Calculated properties

Compound, Space group, Case, Functional, Remark, Result
orthorhombic Zr2IrPtSi2, #31, -, PBEsol, -, volume per atom 15.9 Å^3/atom
tetragonal CaMgAu2, #123, "Mg_Ca⁰, pure-element reservoirs, 32-atom supercell", PET-MAD-S 1.6 (machine-learned potential), -, formation energy 0.63 eV
orthorhombic BaCu2S2, -, "V_S⁰ (site 1 of 2), pure-element reservoirs, 40-atom supercell", optB88-vdW, doubtful: it includes the strain energy of another functional's geometry, formation energy 3.59 eV
Zn2ZrGe2, Cmcm, "(001) surface, 7.6 Å film", PBEsol, -, work function 4.55 eV
trigonal Ge2As2Te5, #164, "Pt_Te (next to 3 As), with 5% platinum", SOGGA11, -, calculated HOMO-LUMO gap 0.102 eV
tetragonal Co2CuAl2, #139, -, PBEsol+DMFT, -, maximum PM-phase persistent d-shell moment 0.558 μB; largest instantaneous d-shell magnetic moment 1.464 μB; mass enhancement m*/m 2.056
TiAl2, I41/amd, "Sb substituting for Ti, 1 in 8", HSE06, -, energy of substitution 2.82 eV
monoclinic Mg2Zn2S3Te, #8, -, PBEsol, doubtful, orientationally averaged effective hole mass (harmonic average) 0.415 m0
orthorhombic ZrPtSi2, #63, -, HSE06, -, DOS within ~0.2 eV of E_F 0.150 states/eV per atom
scheelite lanthanum niobate, -, "Rh_Nb, 1 in every 8 substituted", r2SCAN+D3(BJ)-ATM, -, energy of substitution 9.79 eV
orthorhombic Mg3HfTi2Pd6, #65, -, MACE-MPA-0 (machine-learned potential), -, arithmetic mean of the Voigt and Reuss shear moduli 26.88 GPa; Hill Young's modulus E_H 72.95 GPa; maximum zone-centre vibrational frequency of the computational cell 253.2 1/cm; Poisson's ratio ν_H in the Hill approximation 0.357; v_L (polycrystal) 3.843 km s⁻¹; polycrystalline transverse sound velocity 1.813 km s⁻¹
tetragonal lutetium niobate (LuNbO4), #141, -, MACE-MPA-0 (machine-learned potential), -, volume per atom 14.4 Å^3/atom
orthorhombic CaIrIn4(001) slab, #51, 22.3 Å thick layer, r2SCAN+SOC, -, work function 3.45 eV
TaNbCo2, P21/m, "(010) surface, 5.9 Å film", vdW-DF2, -, DOS within ~0.2 eV of E_F 1.133 states/eV per atom
hexagonal MoZn3, #194, -, optB86b-vdW, doubtful: it includes the strain energy of another functional's geometry, E_f 0.02 eV per atom
orthorhombic Y2GaSi2, #71, -, PET-OMAD-S (machine-learned potential), -, minimum optical phonon frequency ω_min at the Γ point (imaginary modes negative) 97.27 1/cm